First-principles data

1. Au substituting for Si at the Σ5 (310)[001] symmetric tilt grain boundary in diamond-cubic Si, substituting for Si 3.6 Å from the boundary plane, charge 0, one solute atom per 0.94 nm²: r²SCAN (remark: not checked against measurements) segregation energy ΔE_seg from a bulk Si substitutional site (negative if bound) -0.15 eV